Computed values

Within DFT-r2SCAN, CaMg2P2O8 (P-3, No. 147) is found to have a calculated Eg of 5.68 eV.

Within DFT-PBEsol, AlGaNb2O8 (Cm, No. 8) (remark: without LO-TO splitting) is found to have a highest Γ-point phonon frequency of 913 cm⁻¹.

Within vdW-DF-C09, Ba4Pt2ZnCuSb4 (Imm2, No. 44) is found to have a DOS near EF (about ±0.4 eV) of 0.234 states/eV per atom.

Within optPBE-vdW, PtPdSn (C2/m, No. 12) is found to have a calculated Eg of 0.00 eV.

TaZr2W2Mo (Amm2) was studied in GAM, where its ΔHf equals 0.16 eV per atom.

NaLiSn2Br6 (R3) was studied in r²SCAN+D3(BJ)-ATM, where its static k value equals 16.5.

Within DFT-HSE06, Cu2S3 (Fdd2, No. 43) (keeping the Ag2S3 lattice) (remark: doubtful: it relaxed to a cell whose proportions differ from the given one's by over 8%) is found to have a calculated minimum direct band gap of 2.354 eV.

Within PET-MAD-S 1.6 (machine-learned potential), In2GaAlSb4 (I-4, No. 82) is found to have an average volume per atom of 32.0 Å^3/atom.

Within DFT-PBEsol, BeCd2Te3 (P3m1, No. 156) (+1.2% (0001) biaxial strain) (remark: doubtful) is found to have an average electronic part of the relative permittivity of 8.453 and a static refractive index n(0) averaged over directions of 2.907.

Within PET-MAD-S 1.6 (machine-learned potential), NbMo3 (Immm, No. 71) is found to have a ΔHf of -0.06 eV per atom.

cubic perovskite CsHgF3 (Pm-3m, No. 221) (-1.2% (111) biaxial strain) was studied in DFT (LDA), where its strain energy per atom equals 1.150 meV atom⁻¹ and its mean biaxial stress (tension positive) equals -0.732 GPa.

Within DFT-PBEsol, CsBaCO3F (P-6m2) is found to have a static k value of 9.3.

Ca2Rh2Ag (Immm, No. 71) was studied in DFT-r2SCAN, where its DOS near EF (about ±0.2 eV) equals 0.777 states/eV per atom.

Cu2InAlS3Se (P1, No. 1) was studied in vdW-DF-cx, where its average volume per atom equals 20.8 Å^3/atom.

Ta5NbSi2 (P-4m2, No. 115) was studied in r²SCAN+D3(BJ)-ATM+SOC, where its average volume per atom equals 16.4 Å^3/atom.

Ca3AsBrCl2 (P4/mmm, No. 123) (keeping the Ca3SbBrCl2 lattice) was studied in DFT-PBEsol (remark: without LO-TO splitting), where its highest Γ-point phonon frequency equals 203 cm⁻¹.

Within PET-MAD-S 1.6 (machine-learned potential), Na2CdSiS3Te (Cm, No. 8) is found to have a frequency of the lowest Γ-point optical mode (negative values denote imaginary frequencies) of 51.47 cm⁻¹.

SrGe2Se3 (P-3m1) was studied in DFT-PBEsol, where its harmonic average of the effective mass of holes over crystal directions equals 0.290 m_0, its modulus of rigidity (Hill average) equals 37.09 GPa, its Hill-averaged Young's modulus equals 91.60 GPa, its C11 equals 101.4 GPa and its C12 equals 24.60 GPa.

Within DFT-r2SCAN, AlNO4 (P21) is found to have an average volume per atom of 11.1 Å^3/atom.

3R-YCuO2 was studied in WC, where its average volume per atom equals 15.2 Å^3/atom.

ZnPd5As (P4/mmm, No. 123) was studied in AM05 (remark: without LO-TO splitting), where its highest Γ-point phonon frequency equals 251 cm⁻¹.

PbGe2Si2 (Imm2, No. 44) was studied in r²SCAN+SOC, where its average volume per atom equals 24.6 Å^3/atom.

Within DFT-r2SCAN, Pb6MgSe7 (I4/mmm, No. 139) (keeping the Pb6CdSe7 lattice) is found to have an average nearest-neighbor distance of 2.908 Å and a mean Mg-site bond distance (CN = 6) of 2.943 Å.

Within DFT-PBEsol, TaSi2C3 (P63mc, No. 186) is found to have a C33 of 463.7 GPa, a C44 of 62.17 GPa, a Poisson's ratio (Voigt–Reuss–Hill average) of 0.284, an aggregate compressional wave velocity VP of 7.387 km s⁻¹, a polycrystalline transverse sound velocity of 4.059 km s⁻¹ and a Debye temperature (elastic) of 596.0 K.